Relaxed structures from a DFT study of N on O's site next to Si on In's site in In2O3 (Ia-3)

They can include metastable forms and reference structures, such as a clean host or a free molecule. Learned potentials proposed many of the starting structures, and made any amorphous part.

A periodic cell (In63NO95Si, charge +3, net moment 1 μB), relaxed in r2SCAN:
160
Lattice="-10.1569 0 10.1569 -10.1569 0 -10.1569 0 -10.1569 -10.1569" pbc="T T T"
O -8.946 -9.048 -16.824
O -11.728 -8.951 -16.361
In -10.158 -7.617 -15.613
In -7.61 -9.825 -15.271
O -13.667 -8.961 -14.115
O -9.053 -8.588 -14.035
O -11.28 -6.662 -14.044
O -6.274 -9.061 -13.684
In -7.594 -7.659 -12.735
In -12.752 -7.593 -12.744
In -10.531 -5.079 -12.739
O -11.245 -8.89 -11.584
O -9.141 -6.399 -11.621
O -14.094 -8.599 -11.377
O -3.981 -8.581 -11.371
O -6.277 -6.671 -11.352
O -11.269 -3.589 -11.35
O -11.566 -6.465 -11.264
O -8.805 -8.797 -11.246
Si -10.193 -7.641 -11.021
In -12.783 -9.858 -10.219
In -2.542 -9.814 -10.16
In -7.629 -5.45 -10.167
In -12.662 -4.754 -10.149
In -15.217 -7.596 -9.831
In -5.099 -7.632 -9.824
In -10.162 -2.559 -9.81
N -10.274 -7.675 -9.236
O -16.731 -8.97 -9.053
O -13.608 -6.287 -9.065
O -3.565 -6.259 -9.053
O -6.7 -8.938 -9.041
O -1.128 -8.586 -8.958
O -8.626 -4.013 -9.011
O -14.11 -3.519 -8.962
O -11.723 -1.204 -9.048
O -9.278 -6.84 -8.812
O -13.9 -9.001 -8.61
O -3.907 -9.037 -8.604
O -16.4 -6.194 -8.601
O -6.367 -6.208 -8.588
O -11.36 -3.958 -8.571
O -8.954 -1.166 -8.586
In -15.552 -10.151 -7.63
In -17.756 -7.613 -7.63
In -2.557 -7.617 -7.631
In -12.712 -7.541 -7.569
In -14.891 -5.054 -7.622
In -4.751 -5.068 -7.629
In -7.6 -2.552 -7.62
In -12.706 -2.525 -7.615
In -10.498 -0.007 -7.626
In -7.552 -7.636 -7.51
In -9.863 -4.995 -7.495
O -1.207 -6.179 -6.674
O -6.278 -3.971 -6.651
O -8.927 -9.037 -6.607
O -11.364 -6.179 -6.605
O -16.434 -3.973 -6.644
O -14.038 -1.114 -6.648
O -11.688 -8.954 -6.331
O -16.328 -8.588 -6.294
O -6.158 -8.623 -6.252
O -14.133 -6.622 -6.274
O -3.981 -6.638 -6.29
O -11.271 -1.565 -6.26
O -18.745 -6.282 -6.203
O -8.588 -6.252 -6.198
O -13.664 -3.874 -6.187
O -3.513 -3.86 -6.212
O -9.021 -3.471 -6.243
O -6.624 -1.2 -6.21
In -10.143 -7.605 -5.393
In -15.24 -2.545 -5.419
In -5.073 -2.533 -5.427
In -2.547 -5.408 -5.118
In -17.775 -4.747 -5.088
In -7.607 -4.716 -5.051
In -12.7 -0.335 -5.094
In -7.598 -9.847 -5.036
In -12.718 -5.397 -5.039
In -15.231 -7.622 -4.741
In -5.082 -7.603 -4.731
In -10.159 -2.518 -4.712
O -13.638 -8.947 -3.993
O -16.822 -6.29 -3.952
O -6.651 -6.276 -3.962
O -11.715 -3.865 -3.952
O -1.578 -3.885 -3.972
O -8.579 -1.19 -3.966
O -9.043 -8.603 -3.87
O -11.276 -6.638 -3.873
O -16.363 -3.518 -3.879
O -6.183 -3.494 -3.876
O -14.116 -1.573 -3.89
O -3.957 -1.563 -3.892
O -6.276 -9.035 -3.497
O -14.054 -6.202 -3.499
O -3.88 -6.168 -3.523
O -19.108 -4.029 -3.473
O -8.955 -3.936 -3.484
O -11.379 -1.062 -3.466
In -12.711 -2.557 -2.552
In -14.919 -0.031 -2.574
In -9.799 -0.019 -2.574
In -12.691 -7.61 -2.527
In -7.622 -7.619 -2.528
In -15.592 -5.082 -2.549
In -10.488 -5.069 -2.52
In -5.425 -5.064 -2.537
In -17.786 -2.554 -2.537
In -7.596 -2.517 -2.532
In -2.55 -2.548 -2.542
In -4.722 -0.005 -2.549
O -11.359 -9.035 -1.565
O -8.952 -6.197 -1.564
O -14.059 -3.97 -1.569
O -3.851 -3.998 -1.555
O -16.437 -1.141 -1.572
O -6.296 -1.062 -1.552
O -6.176 -6.644 -1.207
O -11.275 -3.474 -1.19
O -19.209 -1.597 -1.188
O -9.03 -1.492 -1.188
O -8.584 -8.972 -1.099
O -11.723 -6.257 -1.102
O -16.845 -3.917 -1.115
O -6.636 -3.86 -1.112
O -13.68 -1.222 -1.135
O -3.51 -1.209 -1.122
In -15.26 -2.566 -0.352
In -10.155 -7.617 -0.333
In -5.073 -2.533 -0.333
In -7.61 -5.416 -0.004
In -12.699 -4.722 0.003
In -17.771 -0.353 0.004
In -7.639 -0.305 0.014
In -10.138 -2.516 0.332
O -8.589 -3.875 1.107
O -11.648 -0.98 1.122
O -9.024 -6.644 1.199
O -14.109 -3.482 1.192
O -16.347 -1.58 1.192
O -6.198 -1.558 1.195
O -11.35 -3.877 1.567
O -8.936 -1.129 1.581
In -9.814 -5.065 2.53
In -7.596 -2.56 2.539
In -12.702 -2.51 2.534
In -5.419 -0.021 2.535
In -10.398 -0.074 2.645
O -14.017 -1.086 3.488
O -9.041 -3.509 3.893
O -11.272 -1.579 3.896
O -6.651 -1.208 3.968
In -12.689 -0.334 5.072
In -10.153 -2.559 5.439
O -8.598 -1.224 6.21
O -11.357 -1.126 6.649
In -9.823 -0.009 7.638
